DFT results

compound & space group & case & theory & remark & result & measured \\
\hline
C4SiGe3 & R3m & - & DFT-HSE06 & - & atomic volume 12.5 Å³ per atom & - \\
orthorhombic PbCd$_{2}$Te$_{3}$ & Pmn2$_{1}$, #31 & - & DFT-r2SCAN & - & E$_{f}$ -0.48 eV atom⁻¹ & - \\
wurtzite gallium mononitride & - & +2% biaxial strain in the (10-10) plane & Tersoff (force field) & - & strain energy per atom 10.33 meV per atom; mean in-plane stress (negative in compression) 7.160 GPa & - \\
orthorhombic NbV$_{4}$Ge & Cmmm, #65 & - & DFT-r2SCAN & - & density 7.156 g/cm3; average nearest-neighbor distance 2.577 angstrom; a-axis lattice constant 4.274 angstrom; cell parameter along the b axis 12.47 angstrom; unit-cell edge length c 3.216 angstrom; V–neighbour distance averaged over the 8 closest atoms 2.641 angstrom & - \\
trigonal HfPt$_{2}$Se$_{5}$Te & P3m1, #156 & -2.4% biaxial strain in the (0001) plane, other dimensions held & rev-vdW-DF2 & - & calculated E$_{gap}$ 0.00 eV & - \\
8H-carborundum & - & +1.5% uniaxial strain along [1-100] & DFT-HSE06 & - & calculated direct gap E$_{g}$,dir 3.820 eV & unstrained SiC (cubic, F-43m): smallest direct gap = 6.0 eV (300 K) \\
monoclinic Sr$_{2}$Li$_{2}$HfSe$_{5}$ & C2/m, #12 & -0.5% biaxial strain in the (001) plane & DFT-r2SCAN & - & strain energy per atom 0.381 meV per atom; mean in-plane stress (negative in compression) -0.498 GPa & - \\
BaCuSn & P4/nmm & on the lattice of CaCuSn & HISS+SOC & - & calculated E$_{gap}$ 0.00 eV & - \\
monoclinic Ga$_{4}$BNP$_{4}$ & Cm, #8 & - & DFT (LDA) & - & average electron effective mass 0.32 m0 & - \\
SnSi3O8 & Cmmm & - & PET-MAD-S 1.6 (machine-learned potential) & - & orientation-averaged phonon thermal conductivity at room temperature 22.81 W m-1 K-1; κ$_{l}$,avg (300 K, no isotope scattering) 23.56 W m-1 K-1 & - \\
tetragonal Ca$_{3}$LaFe$_{4}$C$_{4}$ & I4mm, #107 & - & DFT (LDA) & - & E$_{f}$ -0.16 eV atom⁻¹ & - \\
rhombohedral Ga$_{5}$P$_{4}$Sb & R3m, #160 & - & rev-vdW-DF2 & doubtful: it includes the strain energy of another functional's geometry & E$_{f}$ -0.30 eV atom⁻¹ & - \\